unpassivated Re(0001) surface, reaction W(CO)6 → W(CO)5* + CO* (dissociative adsorption), 1.05 nm² slab cell by transition-state theory on RPBE//r2SCAN+rVV10 (remark: r2SCAN+rVV10 missed its lab check on barriers; a barrierless path may exist; a higher saddle may lie on the way; a lower path may exist; the saddle may be that of another motion) => log10 k (s⁻¹) for barrier crossing from the adsorbed state, 100 °C 8.9, log10 k (s⁻¹) for barrier crossing from the adsorbed state, 200 °C 9.5, log10 k (s⁻¹) for barrier crossing from the adsorbed state, 300 °C 10.0, log10 k (s⁻¹) for barrier crossing from the adsorbed state, 400 °C 10.3